Calculated properties

Calculations on a Zn atom (neighbours O at 1.88, 1.95 and 1.97 Å; nearest metal Ga at 2.98 Å; 1.95 Å from the defect) at an O vacancy (charge +1; the missing O was bonded to 2 In and 1 Zn; nearest metals Zn at 1.9 Å, In at 2.2 Å, In at 2.5 Å, Zn at 2.8 Å and Zn at 3.1 Å) in InGaZnO₄ (amorphous, quench rate = 270 K/ps) with r²SCAN (remark: a learned potential made the glass; this form is never the stable one in HSE06) yield a s contribution to the local spin moment in the PAW sphere of 0.027 electrons, a p spin population ρ_p inside the atom's PAW sphere of 0.031 electrons and a n_d↑ − n_d↓ in the atom's PAW sphere of 0.007 electrons. Calculations on an In atom (neighbours O at 2.10, 2.10, 2.23, 2.24, 2.40 and 2.44 Å; nearest metal Ga at 3.07 Å; 3.75 Å from the defect) at an O vacancy (charge +1; the missing O was bonded to 1 In and 3 Ga; nearest metals Ga at 1.6 Å, Ga at 1.8 Å, Ga at 2.3 Å, In at 2.4 Å and Ga at 3.2 Å) in amorphous oxide with a metal composition of In:Ga:Zn = 1:3:2 with LAK on r2SCAN geometries (remark: a learned potential made the glass; this form is never the stable one in HSE06) yield a s contribution to the local spin moment in the PAW sphere of 0.002 electrons, a p spin population ρ_p inside the atom's PAW sphere of 0.000 electrons and a n_d↑ − n_d↓ in the atom's PAW sphere of 0.000 electrons. With LAK on r2SCAN geometries, we obtain for an In atom (neighbours O at 2.08, 2.08, 2.14, 2.18 and 2.29 Å; nearest metal In at 3.11 Å; 3.27 Å from the defect) at an O vacancy holding one H (charge 0; as H on metal; the missing O was bonded to 4 In; nearest metals In at 1.9 Å, In at 2.0 Å, In at 2.4 Å, In at 3.8 Å and In at 3.8 Å) in amorphous In-Ga oxide (In:Ga = 3:1) (remark: a learned potential made the glass; it may ionize in a larger cell; this form is never the stable one in HSE06) a s contribution to the local spin moment in the PAW sphere of 0.006 electrons, a p spin population ρ_p inside the atom's PAW sphere of 0.004 electrons and a n_d↑ − n_d↓ in the atom's PAW sphere of 0.001 electrons. With LAK on r2SCAN geometries, we obtain for an O atom (neighbours Ga at 1.92 Å (which has 4 O), In at 2.14 Å (4 O), In at 2.17 Å (6 O); 1.97 Å from the defect) at an O vacancy holding one H (charge 0; as H on metal; the missing O was bonded to 1 In and 2 Ga; nearest metals In at 1.7 Å, Ga at 1.8 Å, In at 2.7 Å, Ga at 2.8 Å and Ga at 3.3 Å) in amorphous oxide with a metal composition of In:Ga:Zn = 1:2:1 (remark: a learned potential made the glass; it may ionize in a larger cell; this form is never the stable one in HSE06) a s contribution to the local spin moment in the PAW sphere of 0.008 electrons and a p spin population ρ_p inside the atom's PAW sphere of 0.082 electrons. With HSE06 on r2SCAN geometries, we obtain for an H atom (neighbours Ga at 1.84 Å (which has 5 O); nearest O at 2.57 and 2.64 Å; H at 0.884 Å) at an O vacancy holding two H (charge +1; as H2; the missing O was bonded to 3 Ga; nearest metals Ga at 2.2 Å, Ga at 2.2 Å, Ga at 2.5 Å, In at 3.5 Å and Ga at 3.7 Å) in amorphous In-Ga-O with In:Ga = 1:5 (remark: a learned potential made the glass; it may ionize in a larger cell; this form is never the stable one in HSE06) a s contribution to the local spin moment in the PAW sphere of 0.045 electrons. Calculations on a Ga atom (neighbours O at 1.79, 1.84, 1.88 and 1.90 Å; nearest metal Zn at 2.75 Å; 6.15 Å from the defect) at an O vacancy holding one H (charge 0; as H on metal; the missing O was bonded to 1 Ga and 3 Zn; nearest metals Ga at 1.8 Å, Zn at 1.9 Å, Zn at 2.2 Å, Zn at 2.7 Å and Zn at 3.3 Å) in amorphous In-Ga-Zn oxide (In:Ga:Zn = 1:3:6) with HSE06 on r2SCAN geometries (remark: a learned potential made the glass; this form is never the stable one in HSE06) yield a s contribution to the local spin moment in the PAW sphere of 0.003 electrons, a p spin population ρ_p inside the atom's PAW sphere of 0.003 electrons and a n_d↑ − n_d↓ in the atom's PAW sphere of 0.001 electrons. With LAK on r2SCAN geometries, we obtain for an In atom (neighbours O at 2.06, 2.09 and 2.09 Å; nearest metal Zn at 3.05 Å; 1.82 Å from the defect) with the most spin in its sphere at an O vacancy (charge +1; the missing O was bonded to 1 In, 1 Ga and 2 Zn; nearest metals In at 1.8 Å, Zn at 2.4 Å, Zn at 2.4 Å, Ga at 2.7 Å and Zn at 3.4 Å) in amorphous oxide with a metal composition of In:Ga:Zn = 1:1:2 (remark: a learned potential made the glass; this form is never the stable one in HSE06) a s contribution to the local spin moment in the PAW sphere of 0.154 electrons, a p spin population ρ_p inside the atom's PAW sphere of 0.113 electrons and a n_d↑ − n_d↓ in the atom's PAW sphere of -0.007 electrons. With r²SCAN, we obtain for a Zn atom (neighbours O at 1.93, 1.95 and 1.97 Å; nearest metal Zn at 2.74 Å; 1.89 Å from the defect) at an O vacancy (charge +1; the missing O was bonded to 1 In and 2 Zn; nearest metals Zn at 1.7 Å, Zn at 1.9 Å, In at 2.1 Å, Zn at 3.4 Å and Zn at 3.5 Å) in amorphous In-Zn-O with In:Zn = 1:1 (remark: a learned potential made the glass; this form is never the stable one in HSE06) a s contribution to the local spin moment in the PAW sphere of 0.025 electrons, a p spin population ρ_p inside the atom's PAW sphere of 0.036 electrons and a n_d↑ − n_d↓ in the atom's PAW sphere of 0.004 electrons. With LAK on r2SCAN geometries, we obtain for an O atom (neighbours Zn at 1.95 Å (which has 3 O), Zn at 2.15 Å (4 O), In at 2.18 Å (6 O), Zn at 2.20 Å (4 O); 2.6 Å from the defect) at an O vacancy holding one H (charge 0; as H on metal; the missing O was bonded to 2 In and 2 Zn; nearest metals Zn at 1.9 Å, Zn at 2.1 Å, In at 2.1 Å, In at 2.3 Å and In at 3.7 Å) in amorphous oxide with a metal composition of In:Ga:Zn = 5:1:6 (remark: a learned potential made the glass; this form is never the stable one in HSE06) a s contribution to the local spin moment in the PAW sphere of 0.003 electrons and a p spin population ρ_p inside the atom's PAW sphere of 0.067 electrons. With LAK on r2SCAN geometries, we obtain for a Zn atom (neighbours O at 1.88, 1.90 and 2.05 Å; nearest metal In at 2.90 Å; 1.92 Å from the defect) at an O vacancy holding one H (charge 0; as H on metal; the missing O was bonded to 2 In, 1 Ga and 1 Zn; nearest metals Zn at 1.9 Å, In at 1.9 Å, Zn at 2.7 Å, In at 2.7 Å and In at 3.5 Å) in amorphous oxide with a metal composition of In:Ga:Zn = 4:1:1 (remark: a learned potential made the glass; it may ionize in a larger cell; this form is never the stable one in HSE06) a s contribution to the local spin moment in the PAW sphere of 0.050 electrons, a p spin population ρ_p inside the atom's PAW sphere of 0.055 electrons and a n_d↑ − n_d↓ in the atom's PAW sphere of 0.007 electrons. Calculations on an O atom (neighbours Ga at 1.83 Å (which has 3 O), Zn at 1.95 Å (4 O), Zn at 2.01 Å (4 O); 3.25 Å from the defect) at an O vacancy (charge +1; the missing O was bonded to 1 Ga and 3 Zn; nearest metals Ga at 1.7 Å, Zn at 1.8 Å, Zn at 2.6 Å, Zn at 2.6 Å and Zn at 3.5 Å) in amorphous Ga-Zn-O with Ga:Zn = 1:2 with r²SCAN (remark: a learned potential made the glass; this form is never the stable one in HSE06) yield a s contribution to the local spin moment in the PAW sphere of 0.005 electrons and a p spin population ρ_p inside the atom's PAW sphere of 0.062 electrons. With LAK on r2SCAN geometries, we obtain for a Zn atom (neighbours O at 1.95, 1.96, 1.98 and 2.14 Å; H at 1.73 Å; nearest metal Ga at 2.88 Å; 1.73 Å from the defect) at interstitial H (charge 0; as H on metal; nearest metals Zn at 1.7 Å, In at 2.6 Å, In at 2.7 Å, Zn at 3.0 Å and Ga at 3.0 Å) in amorphous oxide with a metal composition of In:Ga:Zn = 3:1:2 (remark: a learned potential made the glass; the structure isn't a minimum in HSE06; this form is never the stable one in HSE06) a s contribution to the local spin moment in the PAW sphere of -0.010 electrons, a p spin population ρ_p inside the atom's PAW sphere of 0.016 electrons and a n_d↑ − n_d↓ in the atom's PAW sphere of 0.081 electrons. Calculations on an H atom (neighbours Zn at 1.85 Å (which has 5 O), Zn at 1.86 Å (4 O); nearest O at 2.57 and 2.58 Å) with the most spin in its sphere at interstitial H (charge 0; as H on metal; nearest metals Zn at 1.9 Å, Zn at 1.9 Å, In at 2.8 Å, In at 3.0 Å and Ga at 3.2 Å) in amorphous oxide with a metal composition of In:Ga:Zn = 2:3:1 with HSE06 on r2SCAN geometries (remark: a learned potential made the glass; this form is never the stable one in HSE06) yield a s contribution to the local spin moment in the PAW sphere of 0.238 electrons. Calculations on an O atom (neighbours Ga at 1.87 Å (which has 5 O), In at 2.09 Å (6 O), In at 2.19 Å (4 O), In at 2.40 Å (6 O); 3.58 Å from the defect) at an O vacancy (charge +1; the missing O was bonded to 2 In and 1 Ga; nearest metals In at 2.0 Å, Ga at 3.1 Å, In at 3.1 Å, Ga at 3.2 Å and Ga at 3.2 Å) in amorphous In-Ga-O with In:Ga = 1:1 with HSE06 on r2SCAN geometries (remark: a learned potential made the glass; this form is never the stable one in HSE06) yield a s contribution to the local spin moment in the PAW sphere of 0.008 electrons and a p spin population ρ_p inside the atom's PAW sphere of 0.059 electrons. With HSE06 on r2SCAN geometries, we obtain for an In atom (neighbours O at 2.11, 2.16, 2.17, 2.34, 2.35 and 2.43 Å; nearest metal Zn at 2.99 Å; 4.33 Å from the defect) at an O vacancy (charge +1; the missing O was bonded to 3 In; nearest metals In at 1.9 Å, In at 2.2 Å, In at 2.9 Å, Zn at 3.1 Å and Zn at 3.2 Å) in amorphous In-Zn-O with In:Zn = 1:5 (remark: a learned potential made the glass; it may ionize in a larger cell; this form is never the stable one in HSE06) a s contribution to the local spin moment in the PAW sphere of 0.003 electrons, a p spin population ρ_p inside the atom's PAW sphere of 0.001 electrons and a n_d↑ − n_d↓ in the atom's PAW sphere of 0.000 electrons. With LAK on r2SCAN geometries, we obtain for an O atom (neighbours Ga at 1.81 Å (which has 4 O), Zn at 1.99 Å (4 O), Zn at 2.01 Å (3 O); 2.86 Å from the defect) at an O vacancy holding one H (charge 0; as H on metal; the missing O was bonded to 1 Ga and 3 Zn; nearest metals Ga at 1.9 Å, Zn at 2.4 Å, Zn at 2.6 Å, Ga at 2.8 Å and Zn at 2.9 Å) in amorphous Ga-Zn oxide (Ga:Zn = 1:1) (remark: a learned potential made the glass; this form is never the stable one in HSE06) a s contribution to the local spin moment in the PAW sphere of 0.005 electrons and a p spin population ρ_p inside the atom's PAW sphere of 0.068 electrons. With r²SCAN, we obtain for a Zn atom (neighbours O at 1.94, 2.01, 2.03 and 2.14 Å; nearest metal In at 2.71 Å; 2.43 Å from the defect) at an O vacancy holding one H (charge 0; as H on metal; the missing O was bonded to 2 In, 1 Ga and 1 Zn; nearest metals Ga at 2.0 Å, In at 2.1 Å, In at 2.2 Å, Zn at 2.4 Å and In at 3.4 Å) in amorphous oxide with a metal composition of In:Ga:Zn = 5:1:3 (remark: a learned potential made the glass; this form is never the stable one in HSE06) a s contribution to the local spin moment in the PAW sphere of 0.012 electrons, a p spin population ρ_p inside the atom's PAW sphere of 0.028 electrons and a n_d↑ − n_d↓ in the atom's PAW sphere of 0.023 electrons. With r²SCAN, we obtain for an O atom (neighbours Ga at 1.88 Å (which has 5 O), Ga at 1.91 Å (4 O), Ga at 1.94 Å (5 O); 2.38 Å from the defect) at interstitial H (charge 0; as unbonded H; nearest metals Ga at 2.6 Å, Ga at 2.9 Å, Ga at 2.9 Å, Ga at 2.9 Å and Ga at 3.0 Å) in non-crystalline Ga₂O₃ (remark: a learned potential made the glass; the structure isn't a minimum in HSE06; this form is never the stable one in HSE06) a s contribution to the local spin moment in the PAW sphere of 0.003 electrons and a p spin population ρ_p inside the atom's PAW sphere of 0.049 electrons. Calculations on a Zn atom (neighbours O at 1.92, 1.98 and 1.99 Å; nearest metal Zn at 2.70 Å; 1.83 Å from the defect) at an O vacancy (charge +1; the missing O was bonded to 1 Ga and 2 Zn; nearest metals Ga at 1.8 Å, Zn at 1.8 Å, Zn at 1.8 Å, Zn at 3.1 Å and Zn at 3.4 Å) in amorphous Ga-Zn-O with Ga:Zn = 1:5 with HSE06 on r2SCAN geometries (remark: a learned potential made the glass; this form is never the stable one in HSE06) yield a s contribution to the local spin moment in the PAW sphere of 0.012 electrons, a p spin population ρ_p inside the atom's PAW sphere of 0.011 electrons and a n_d↑ − n_d↓ in the atom's PAW sphere of 0.016 electrons.